Simulation summary

## In2CrF4 [C2/m]
r2SCAN+U results
ΔEf: -2.18 eV per atom

## KPd3TlS2 [R-3m]
r2SCAN meta-GGA results
ΔEf: -0.58 eV per atom

## tetragonal Rb2AuSn [P-4m2]
r2SCAN meta-GGA results
ΔEf: -0.32 eV per atom

## orthorhombic P2TeO4F6 [Fdd2]
r2SCAN meta-GGA results
ΔEf: -2.34 eV per atom

## Pb3GeO5 [P1]
r2SCAN+rVV10 results
ΔEf: -1.51 eV per atom

## cubic Cs3VSe4 [I-43m]
r2SCAN meta-GGA results
ΔEf: -1.26 eV per atom

## trigonal NiCuSb2 [P-3m1]
r2SCAN meta-GGA results
ΔEf: -0.13 eV per atom

## tetragonal Rb2CuAuBr6 [I4/mmm]
r2SCAN+rVV10 results
ΔEf: -1.02 eV per atom

## Fe2TeO6 [P42/mnm]
r2SCAN+rVV10 results
ΔEf: -1.49 eV per atom

## In2AlF5 [P4/mmm]
r2SCAN meta-GGA results
ΔEf: -2.78 eV per atom

## monoclinic Na5RhO4 [C2/m]
r2SCAN meta-GGA results
ΔEf: -1.33 eV per atom

## HClO [I-4]
r2SCAN+D4 results
ΔEf: -0.41 eV per atom